DFT results

CaPO3F·2H2O (space group P-1), electrons / r2SCAN + SOC / (S²σ/τ)_max at T = 300 K: 3.0 ×10¹⁰ W/(m K² s) / (S²σ/τ)_max at T = 600 K: 8.4 ×10¹⁰ W/(m K² s) / (S²σ/τ)_max at T = 900 K: 15 ×10¹⁰ W/(m K² s)
HfSeS (space group P3m1), electrons / r2SCAN + SOC (remark: The undoped crystal's own electrons and holes change the coefficient by 10 μV/K or more up to 10¹⁸ per cm³ at 900 K, and the second set's often at heavier doping and lower temperature too. Those values hang on the gap, and on giving electrons and holes the same relaxation time. r2SCAN usually makes a gap too narrow. HSE06 gives these bands a gap of 1.28 eV) / (S²σ/τ)_max at T = 300 K: 29 ×10¹⁰ W/(m K² s) / (S²σ/τ)_max at T = 600 K: 76 ×10¹⁰ W/(m K² s) / (S²σ/τ)_max at T = 900 K: 120 ×10¹⁰ W/(m K² s)
alpha-BeH2 (space group Ibam), electrons / r2SCAN + SOC / maximum PF/τ at 300 K with a Seebeck coefficient of at least 100 μV/K in magnitude: 5.4 ×10¹⁰ W/(m K² s) / maximum PF/τ at 600 K with a Seebeck coefficient of at least 100 μV/K in magnitude: 20 ×10¹⁰ W/(m K² s)
chalcopyrite MgSiAs2, conduction electrons / HSE06 + SOC / (S²σ/τ)_max at T = 300 K: 6.5 ×10¹⁰ W/(m K² s) / (S²σ/τ)_max at T = 600 K: 23 ×10¹⁰ W/(m K² s) / (S²σ/τ)_max at T = 900 K: 51 ×10¹⁰ W/(m K² s)